First-principles data

crystal; space group; method; bulk modulus [GPa]
Zn₅Te₄Se; P3m1; r2SCAN meta-GGA; 52
V-Al compound V₂Al; Fmmm; r2SCAN meta-GGA; 120